barium phosphide Ba5P4 (Cmce, #64), (001) surface, 16.7 Å film / DFT-LDA (remark: doubtful: it includes the strain energy of another functional's geometry) / specific surface energy: 0.48 J m-2
Ca2PdIn (P4/mmm), (110) surface, 9.9 Å film / DFT-LDA (remark: doubtful: it includes the strain energy of another functional's geometry) / specific surface energy: 0.83 J m-2
HfPtZn intermetallic (Cmcm, #63), (100) surface, 6.5 Å film / DFT (PBEsol) / specific surface energy: 2.04 J m-2
strontium gold phosphide SrAuP (P-6m2, #187), (11-20) surface, 8.6 Å film / HSE06 hybrid DFT (remark: doubtful: it includes the strain energy of another functional's geometry) / specific surface energy: 0.80 J m-2
ruthenium tungsten oxide RuWO5 (Pmma, #51), (110) surface, 6.7 Å film / r2SCAN meta-GGA / specific surface energy: 1.65 J m-2
WIr2Al intermetallic (P4/mmm, #123), (110) surface, 4.0 Å film / SCAN+rVV10 (remark: doubtful: it includes the strain energy of another functional's geometry) / specific surface energy: 3.42 J m-2
HfZr5N5 (C2/m), (100) surface, 9.6 Å film / PET-OMat-S (machine-learned potential) / specific surface energy: 2.57 J m-2
cerium iridium germanide CeIrGe3 (I4mm, #107), (100) surface, 4.4 Å film / PBEsol+SOC / specific surface energy: 1.16 J m-2